1. ZrAsS in Immm, No. 71, (100) facet, 8.9 Å thick film: DFT-LDA (remark: doubtful: it includes the strain energy of another functional's geometry) surface energy 1.39 J m⁻²
2. BaLa3 in P4/mmm, (110) surface, 10.5 Å film: HISS (remark: doubtful: it includes the strain energy of another functional's geometry) surface energy 0.55 J m⁻²
3. Pt-Ag compound Pt4Ag in R-3m, No. 166, (10-11) facet, 9.5 Å thick film: BEEF-vdW (remark: doubtful: it includes the strain energy of another functional's geometry) surface energy 1.59 J m⁻²
4. GaB4As5 in Imm2, No. 44, (100) facet, 6.9 Å thick film: WC (remark: doubtful: it includes the strain energy of another functional's geometry) surface energy 1.20 J m⁻²
5. Sr-Au-Zn-In compound SrAu4ZnIn in I-4m2, No. 119, (100) facet, 7.1 Å thick film: r2SCAN meta-GGA surface energy 0.78 J m⁻²
6. Cd2Zn3S2Se3 in Imm2, No. 44, (100) facet, 4.0 Å thick film: DFT (PBEsol) surface energy 0.33 J m⁻²
7. Hf-Nb-Ag compound HfNbAg in P4/nmm, No. 129, (100) facet, 8.5 Å thick film: HSEsol+SOC (remark: doubtful: it includes the strain energy of another functional's geometry) surface energy 2.14 J m⁻²
8. Mg-Sc-Pt compound MgScPt in P-62m, No. 189, (10-10) facet, 12.3 Å thick film: r2SCAN meta-GGA surface energy 1.31 J m⁻²
9. Nb-Au compound NbAu4 in I4/mmm, No. 139, (101) facet, 8.6 Å thick film: rev-vdW-DF2 (remark: doubtful: it includes the strain energy of another functional's geometry) surface energy 1.66 J m⁻²
10. V-Mo compound VMo8 in I4/mmm, No. 139, (110) facet, 13.2 Å thick film: AM05 (remark: doubtful: it includes the strain energy of another functional's geometry) surface energy 3.18 J m⁻²
11. In3PAs2 in P-3m1, No. 164, (10-10) facet, 10.2 Å thick film: HSE06 hybrid DFT (remark: doubtful: it includes the strain energy of another functional's geometry) surface energy 0.67 J m⁻²
12. Mg-Sc-Pt compound MgSc5Pt4 in P4/mmm, No. 123, (110) facet, 9.4 Å thick film: HSE12s (remark: doubtful: it includes the strain energy of another functional's geometry) surface energy 1.23 J m⁻²
13. MgBeSe2 (magnesium beryllium selenide) in P3m1, No. 156, (11-20) facet, 11.6 Å thick film: SevenNet-l3i5 (machine-learned potential) surface energy 0.24 J m⁻²
14. La-Pd-Ni-Cu compound La2PdNiCu in P21/m, No. 11, (010) facet, 6.2 Å thick film: PET-OMat-S (machine-learned potential) surface energy 0.94 J m⁻²
15. CaY5Se6 (calcium yttrium selenide) in C2/m, No. 12, (010) facet, 12.1 Å thick film: DFT (PBEsol) surface energy 1.03 J m⁻²
16. Sc-Rh-Cu-Ga compound Sc4RhCu2Ga in R-3m, No. 166, (10-10) facet, 4.0 Å thick film: SG4 (remark: doubtful: it includes the strain energy of another functional's geometry) surface energy 1.67 J m⁻²
17. K2MnI5 (potassium manganese iodide) in I4mm, No. 107, (100) facet, 4.2 Å thick film: r2SCAN meta-GGA surface energy 0.11 J m⁻²
18. Mo2C (dimolybdenum carbide) in R-3m, No. 166, (11-20) facet, 10.4 Å thick film: r2SCAN+SOC surface energy 3.36 J m⁻²
19. La-Rh-Ga compound La3Rh4Ga2 in C2/m, No. 12, (010) facet, 4.2 Å thick film: HSE06 hybrid DFT (remark: doubtful: it includes the strain energy of another functional's geometry) surface energy 1.11 J m⁻²
20. Ti-Pt compound TiPt5 in Cmmm, No. 65, (100) facet, 5.8 Å thick film: MEAM (force field) surface energy 2.65 J m⁻²
21. Ru-Al compound RuAl8 in I4/mmm, No. 139, (101) facet, 14.2 Å thick film: r2SCAN-L (remark: doubtful: it includes the strain energy of another functional's geometry) surface energy 1.09 J m⁻²
22. Hf4NO in P21/c, No. 14, (001) facet, 14.0 Å thick film: mBEEF (remark: doubtful: it includes the strain energy of another functional's geometry) surface energy 2.51 J m⁻²
23. Mg6La2Ge3 (magnesium lanthanum germanide) in P-62m, No. 189, (10-10) facet, 7.1 Å thick film: HSE06 hybrid DFT (remark: doubtful: it includes the strain energy of another functional's geometry) surface energy 0.96 J m⁻²
24. PtPd5GeSi2 in Amm2, No. 38, (010) facet, 5.6 Å thick film: DFT-LDA (remark: doubtful: it includes the strain energy of another functional's geometry) surface energy 2.00 J m⁻²
25. Ta2CN in Cmc21, No. 36, (110) facet, 8.2 Å thick film: HSE06 hybrid DFT (remark: doubtful: it includes the strain energy of another functional's geometry) surface energy 2.89 J m⁻²
26. VGaO3 (vanadium gallium oxide) in Cmcm, No. 63, (010) facet, 18.1 Å thick film: optB88-vdW (remark: not the ground state; doubtful: it includes the strain energy of another functional's geometry) surface energy 1.22 J m⁻²
27. beta1-trinickel silicide, (311) facet, 6.3 Å thick film: r2SCAN meta-GGA surface energy 2.49 J m⁻²
28. antifluorite dimagnesium carbide, (111) facet, 15.7 Å thick film: LDA (VWN) (remark: doubtful: it includes the strain energy of another functional's geometry) surface energy 1.06 J m⁻²
29. Ga2AlP3 (gallium aluminum phosphide) in Cc, No. 9, (010) facet, 11.6 Å thick film: r2SCAN meta-GGA surface energy 1.00 J m⁻²
30. SbP5 in P21/m, No. 11, (001) facet, 5.4 Å thick film: SG4 (remark: doubtful: it includes the strain energy of another functional's geometry) surface energy 0.35 J m⁻²
31. Tl2Cu2SnSe4 (thallium copper tin selenide) in Fmm2, No. 42, (110) facet, 12.0 Å thick film: DFT-LDA (remark: doubtful: it includes the strain energy of another functional's geometry) surface energy 0.23 J m⁻²
32. WC-type HfS in P-6m2, (11-20) surface, 6.7 Å film: HSE06 hybrid DFT (remark: doubtful: it includes the strain energy of another functional's geometry) surface energy 2.00 J m⁻²